Simulation summary

With r²SCAN, we obtain for a Ga atom (neighbours O at 1.86, 1.88, 1.88 and 1.92 Å; nearest metal Zn at 2.80 Å; 4.9 Å from the defect) at an O vacancy holding one H (charge 0; as H on metal; the missing O was bonded to 3 Ga; nearest metals Ga at 1.7 Å, Ga at 1.9 Å, Ga at 2.3 Å, Zn at 3.4 Å and Zn at 3.7 Å) in amorphous gallium-zinc oxide (1:2 Ga:Zn) (remark: not checked against measurements; a learned potential made the glass; it may ionize in a larger cell; this method's Ga and In couplings were 30 to 70% too small in two measured radicals; the isotropic part lacks core polarization; this form is never the stable one in HSE06) a Ga-69 isotropic HFCC of 193 MHz, a gallium-69 principal hyperfine value of least magnitude of 189 MHz, a principal ⁶⁹Ga HFCC (middle in magnitude) of 190 MHz and a principal ⁶⁹Ga hyperfine coupling constant of largest magnitude of 201 MHz.
With r²SCAN, we obtain for a Ga atom (neighbours O at 1.85, 1.89 and 1.98 Å; nearest metal Ga at 3.14 Å; 2.42 Å from the defect) with the most spin in its sphere at an O vacancy with one H 3.4 Å away (charge 0; as H on metal; the missing O was bonded to 3 Ga; the metals nearest to the vacant site are Ga at 2.2 Å, Ga at 2.4 Å, Ga at 2.6 Å, Ga at 3.1 Å and Ga at 3.3 Å) in amorphous Ga2O3 (remark: not checked against measurements; a learned potential made the glass; this method's Ga and In couplings were 30 to 70% too small in two measured radicals; the isotropic part lacks core polarization; this form is never the stable one in HSE06) a Ga-69 isotropic HFCC of 4530 MHz, a gallium-69 principal hyperfine value of least magnitude of 4445 MHz, a principal ⁶⁹Ga HFCC (middle in magnitude) of 4446 MHz and a principal ⁶⁹Ga hyperfine coupling constant of largest magnitude of 4699 MHz.